Q: What does r2SCAN+rVV10 give for a surface Al atom (bonded to 3 N, and to N of the adsorbate; 0.1 Å above the adsorbate-free surface's top heavy atom; one of 3 alike) beside reacted Hf(NEtMe)4 (split into C9H24HfN3 (on Al and N) and C3H8N (on Al)) on clean AlN(10$\bar{1}$0) (adsorbed at an areal density of 0.59/nm²) (remark: other products may be lower)?
A: The minimum bond distance r$_{min}$(Al–N) is 1.88 angstrom, the Al-N bond length (max) is 1.95 angstrom and the Al(surface)-N(adsorbate) bond distance is 1.89 angstrom.